First-principles data

| Crystal | Symmetry | System | Theory | Remark | Result | expt. |
|---|---|---|---|---|---|---|
| Ca4CdPb2 | R-3m | - | N12 | - | lowest zone-center optical phonon frequency (negative if imaginary) 48.12 cm^-1 | - |
| Mn$_{3}$Fe$_{2}$Ni$_{2}$ | No. 160 | - | SevenNet-l3i5 (machine-learned potential) | - | lowest zone-center optical phonon frequency (negative if imaginary) 34.28 cm^-1 | - |
| Y$_{6}$Bi$_{5}$S | No. 12 | - | PET-MAD-S 1.6 (machine-learned potential) | - | lowest zone-center optical phonon frequency (negative if imaginary) 43.38 cm^-1 | - |
| KNaPH | No. 156 | - | PET-OMat-S (machine-learned potential) | - | lowest zone-center optical phonon frequency (negative if imaginary) 72.62 cm^-1 | - |
| GdNb2Al4 | I4/mmm | - | PET-OMat-S (machine-learned potential) | - | lowest zone-center optical phonon frequency (negative if imaginary) 110.9 cm^-1 | - |
| Pb$_{3}$Ge$_{2}$Sn | No. 119 | - | DFT (PBEsol) | - | lowest zone-center optical phonon frequency (negative if imaginary) 10.91 cm^-1 | - |
| Co$_{2}$Mn$_{3}$ | No. 12 | - | MACE-MPA-0 (machine-learned potential) | not the ground state | lowest zone-center optical phonon frequency (negative if imaginary) 131.1 cm^-1 | - |
| PbCdSe2 | Pmc21 | - | MACE-MPA-0 (machine-learned potential) | - | lowest zone-center optical phonon frequency (negative if imaginary) 17.75 cm^-1 | - |
| H$_{3}$Se$_{2}$ | No. 1 | - | r²SCAN+D3(BJ) | - | lowest zone-center optical phonon frequency (negative if imaginary) 48.98 cm^-1 | - |
| C$_{20}$H$_{18}$F$_{2}$N$_{2}$O$_{4}$ | No. 2 | pressure: 1 GPa | HSE06+D3(BJ) | doubtful: the cell isn't fully relaxed | lowest zone-center optical phonon frequency (negative if imaginary) 48.21 cm^-1 | - |
| MgYAg2 | P4/mmm | - | PET-OMat-S (machine-learned potential) | - | lowest zone-center optical phonon frequency (negative if imaginary) 81.74 cm^-1 | - |
| PtCoNi$_{2}$B$_{4}$ | No. 6 | - | PET-OMat-S (machine-learned potential) | - | lowest zone-center optical phonon frequency (negative if imaginary) 128.8 cm^-1 | - |
| Sb$_{6}$MoO$_{12}$ | No. 148 | - | DFT (PBEsol) | - | lowest zone-center optical phonon frequency (negative if imaginary) 64.93 cm^-1; relative permittivity ε$_{r}$ (electronic contribution, averaged over directions) 6.714; mean long-wavelength refractive index 2.591 | - |
| ZnMnSi | No. 129 | - | SevenNet-0 (machine-learned potential) | not the ground state | lowest zone-center optical phonon frequency (negative if imaginary) 61.28 cm^-1 | - |
| Hf3Zr3RuSb2 | P-62m | - | PET-MAD-S 1.6 (machine-learned potential) | - | lowest zone-center optical phonon frequency (negative if imaginary) 75.03 cm^-1 | - |
| Ni$_{8}$Si | No. 139 | - | MACE-MPA-0 (machine-learned potential) | - | lowest zone-center optical phonon frequency (negative if imaginary) 147.5 cm^-1 | - |
| HfSn$_{3}$S$_{6}$Se$_{2}$ | No. 5 | - | SevenNet-l3i5 (machine-learned potential) | - | lowest zone-center optical phonon frequency (negative if imaginary) 46.17 cm^-1 | - |
| Mg$_{6}$TiO$_{8}$ | No. 225 | +2% axial strain in the [001] direction | CAM-B3LYP | - | lowest zone-center optical phonon frequency (negative if imaginary) 176.6 cm^-1 | - |
| wurtzite LiBr | No. 186 | - | DFT-LDA | - | lowest zone-center optical phonon frequency (negative if imaginary) 41.81 cm^-1; relative permittivity ε$_{r}$ (electronic contribution, averaged over directions) 2.952; mean long-wavelength refractive index 1.718; refractive index difference n$_{e}$ − n$_{o}$ 0.013 | LiBr (Fm-3m): electronic permittivity = 3.16; LiBr (cubic, Fm-3m): refractive index = 1.778 (single crystal, at 1000 nm, 298 K) |
| K$_{2}$Li$_{2}$HfSe$_{4}$ | No. 12 | - | HISS | - | lowest zone-center optical phonon frequency (negative if imaginary) 69.10 cm^-1 | - |
| YTeSe$_{2}$O | No. 129 | - | MACE-MPA-0 (machine-learned potential) | - | lowest zone-center optical phonon frequency (negative if imaginary) 36.70 cm^-1 | - |
| MgTaNi$_{2}$ | No. 123 | - | HSE06 hybrid DFT | - | lowest zone-center optical phonon frequency (negative if imaginary) 138.5 cm^-1 | - |
| C$_{4}$HClN$_{2}$S$_{2}$ | No. 14 | pressure: 1 GPa | r²SCAN+D3(BJ) | - | lowest zone-center optical phonon frequency (negative if imaginary) 35.74 cm^-1 | - |
| Fr4CaP2 | R-3m | - | DFT (PBEsol) | - | lowest zone-center optical phonon frequency (negative if imaginary) 21.84 cm^-1 | - |